Simulation summary

CaMnO2 (P4/mmm, #123), +−+− spin arrangement by PBEsol -> D(E) averaged from about 0.4 eV below to about 0.4 eV above EF 0.268 states/eV per atom, maximum atom-resolved spin moment 2.954 Bohr magnetons, ΔE vs. the calculation with initially parallel spins -53.49 meV per Mn atom